Simulation summary

| Crystal | Symmetry | Functional | Theoretical band gap [eV] | experimental value |
|---|---|---|---|---|
| FeNi3Se4 | P-43m | r2SCAN | 0.00 | - |
| InHf3N2 | P63/mmc | r2SCAN | 0.00 | - |
| Ca6N3ClF2 | P-3m1 | r2SCAN | 2.58 | - |
| Ba3Ga4O9 | P-1 | HSE06 | 4.68 | - |
| Co3Mn2Si | P6_3/mmc | r2SCAN | 0.00 | - |
| CuPt-ordered Ga2AsP | R3m | HSE06 | 1.92 | GaP0.5As0.5 (alloy, F-43m): band gap 2.05 eV |
| LiS2Sn | R-3m | r2SCAN | 0.00 | - |
| AlFeSi | I4mm | r2SCAN | 0.00 | - |